According to DFT-HSE06, triclinic Lu3GeV7WO24 [P1] (remark: the magnetic order is undecided) has a magnetic moment of 0.17 μB/atom.
At the r²SCAN+rVV10 level, rhombohedral NbSeF9 [R3] shows a magnetic moment of 0.00 μB/atom.
According to DFT-r2SCAN, orthorhombic ordered Mg0.5Cd0.5InAsTe [Pmn2_1] has a magnetic moment of 0.00 μB/atom.
According to vdW-DF-cx, BiS2 [C2/m] has a magnetic moment of 0.00 μB/atom.